DFT results

PET-OMat-S (machine-learned potential) run on Sn2Si3C4Ge (space group Cm, no. 8), neutral Ge_{C} (site 3 of 4), 30-atom supercell, elemental reference states finished: ΔE_f = 0.06 eV